First-principles data

Calculations on a Ga atom (bonded to 4 O; 3.20 Å from the defect) at an O vacancy holding two H (charge +2; as one H on metal and a hydroxyl; the missing O was bonded to 2 In and 1 Zn; nearest metals In at 1.9 Å, Zn at 2.3 Å, In at 2.6 Å, Ga at 2.9 Å and Ga at 3.3 Å) in amorphous phase of In-Ga-Zn-O with 3:2:1 cation stoichiometry with LAK on r²SCAN geometries (remark: such values missed their lab check; a learned potential made the glass) yield a quadrupole interaction constant C_Q of the ⁷¹Ga nucleus of -11.2 MHz.

With LAK on r²SCAN geometries, we obtain for a Ga atom (bonded to 4 O; 2.85 Å from the defect) at an O vacancy holding one H (charge +1; as H on metal; the missing O was bonded to 2 In and 1 Zn; nearest metals In at 2.1 Å, In at 2.1 Å, Zn at 2.3 Å, Ga at 2.9 Å and Zn at 3.1 Å) in amorphous InGaZnO₄ (remark: such values missed their lab check; a learned potential made the glass; the structure isn't a minimum in HSE06) a quadrupole interaction constant C_Q of the ⁷¹Ga nucleus of -12.9 MHz.

With r²SCAN, we obtain for a Ga atom (bonded to 4 O; 2.99 Å from the defect) at interstitial H (charge +1; as a hydroxyl; nearest metals Zn at 2.5 Å, In at 2.7 Å, Zn at 2.8 Å, Ga at 3.0 Å and Zn at 3.0 Å) in amorphous phase of In-Ga-Zn-O with 1:3:2 cation stoichiometry (remark: such values missed their lab check; a learned potential made the glass) a quadrupole interaction constant C_Q of the ⁷¹Ga nucleus of 17.4 MHz and an EFG tensor asymmetry of 0.67.

With LAK on r²SCAN geometries, we obtain for a Ga atom (bonded to 4 O; 3.46 Å from the defect) at an O vacancy (charge +2; the missing O was bonded to 2 In and 1 Zn; nearest metals In at 2.2 Å, Zn at 2.4 Å, In at 2.4 Å, In at 3.1 Å and Zn at 3.2 Å) in amorphous phase of In-Ga-Zn-O with 2:1:1 cation stoichiometry (remark: such values missed their lab check; a learned potential made the glass) a quadrupole interaction constant C_Q of the ⁷¹Ga nucleus of 26.5 MHz.

Calculations on a Ga atom (bonded to 4 O; to 5 O without the defect; 3.85 Å from the defect) at interstitial H (charge -1; as H on metal; nearest metals Ga at 1.6 Å, Ga at 1.7 Å, Ga at 2.5 Å, Ga at 2.6 Å and Ga at 3.2 Å) in amorphous Ga₂O₃ with HSE06 on r²SCAN geometries (remark: such values missed their lab check; a learned potential made the glass; usually not the lowest form at this charge) yield a quadrupole interaction constant C_Q of the ⁷¹Ga nucleus of 15.8 MHz.

Calculations on a Ga atom (bonded to 5 O; 3.23 Å from the defect) at interstitial H (charge +1; as a hydroxyl; nearest metals Zn at 2.3 Å, Zn at 2.5 Å, In at 2.7 Å, Ga at 2.9 Å and Ga at 3.0 Å) in amorphous phase of In-Ga-Zn-O with 2:2:1 cation stoichiometry with HSE06 on r²SCAN geometries (remark: such values missed their lab check; a learned potential made the glass; includes a lasting rearrangement of the glass) yield a quadrupole interaction constant C_Q of the ⁷¹Ga nucleus of 11.4 MHz.

With HSE06 on r²SCAN geometries, we obtain for a Ga atom (bonded to 4 O at 1.83 to 1.90 Å) in amorphous Ga-Zn oxide (Ga:Zn = 2:1) (defect-free, quenched sample 2) (remark: such values missed their lab check; a learned potential made the glass) a quadrupole interaction constant C_Q of the ⁷¹Ga nucleus of -15.8 MHz.

With HSE06 on r²SCAN geometries, we obtain for a Ga atom (bonded to 4 O; to 5 O without the defect; 2.33 Å from the defect) at an O vacancy holding one H (charge +1; as H on metal; the missing O was bonded to 2 In, 1 Ga and 1 Zn; nearest metals Zn at 2.0 Å, In at 2.1 Å, Ga at 2.3 Å, In at 2.5 Å and Zn at 3.2 Å) in amorphous In-Ga-Zn oxide (In:Ga:Zn = 3:1:2) (remark: such values missed their lab check; a learned potential made the glass) a quadrupole interaction constant C_Q of the ⁷¹Ga nucleus of 19.0 MHz.

Calculations on a Ga atom (bonded to 4 O; 3.97 Å from the defect) at interstitial H (charge +1; as a hydroxyl; nearest metals In at 2.7 Å, Ga at 2.9 Å, In at 2.9 Å, Ga at 3.2 Å and Ga at 3.3 Å) in amorphous In-Ga-Zn oxide (In:Ga:Zn = 1:2:1) with LAK on r²SCAN geometries (remark: such values missed their lab check; a learned potential made the glass; includes a lasting rearrangement of the glass; the sign means little, as η is near 1) yield a quadrupole interaction constant C_Q of the ⁷¹Ga nucleus of 17.6 MHz.

Calculations on a Ga atom (bonded to 4 O and 1 H; to 4 O without the defect; 2.18 Å from the defect) at interstitial H (charge -1; as H on metal; nearest metals Ga at 1.6 Å, Ga at 2.2 Å, Ga at 3.0 Å, Zn at 3.1 Å and Zn at 3.3 Å) in amorphous Ga-Zn oxide (Ga:Zn = 1:1) with LAK on r²SCAN geometries (remark: such values missed their lab check; a learned potential made the glass; usually not the lowest form at this charge) yield a quadrupole interaction constant C_Q of the ⁷¹Ga nucleus of 26.7 MHz.

With r²SCAN, we obtain for a Ga atom (bonded to 4 O; 3.32 Å from the defect) at interstitial H (charge -1; as H on metal; nearest metals Ga at 1.7 Å, In at 2.0 Å, Ga at 3.3 Å, In at 3.3 Å and In at 3.4 Å) in amorphous indium-gallium oxide (1:1 In:Ga) (remark: such values missed their lab check; a learned potential made the glass; usually not the lowest form at this charge) a quadrupole interaction constant C_Q of the ⁷¹Ga nucleus of 11.9 MHz and an EFG tensor asymmetry of 0.33.

Calculations on a Ga atom (bonded to 4 O; 3.83 Å from the defect) at an O vacancy (charge 0; the missing O was bonded to 2 In and 2 Zn; nearest metals In at 1.7 Å, Zn at 2.1 Å, In at 2.2 Å, Zn at 2.6 Å and Ga at 3.2 Å) in amorphous phase of In-Ga-Zn-O with 3:1:1 cation stoichiometry with HSE06 on r²SCAN geometries (remark: such values missed their lab check; a learned potential made the glass; the sign means little, as η is near 1) yield a quadrupole interaction constant C_Q of the ⁷¹Ga nucleus of 22.6 MHz.

With HSE06 on r²SCAN geometries, we obtain for a Ga atom (bonded to 5 O; 3.62 Å from the defect) at interstitial H (charge -1; as a hydroxyl; nearest metals In at 2.6 Å, In at 2.7 Å, Ga at 2.9 Å, Ga at 3.0 Å and Ga at 3.2 Å) in amorphous indium-gallium oxide (1:2 In:Ga) (remark: such values missed their lab check; a learned potential made the glass; metals trap two of the electrons, and in HSE06 such forms are almost never as stable as charge +1; includes a lasting rearrangement of the glass) a quadrupole interaction constant C_Q of the ⁷¹Ga nucleus of 18.3 MHz.